CsKAuP (P21/m, monoclinic) by r²SCAN (remark: without LO-TO splitting) → top optical phonon 306 cm⁻¹
Cs2VOF5 (I4mm, tetragonal) by HSE → calculated band gap 4.9 eV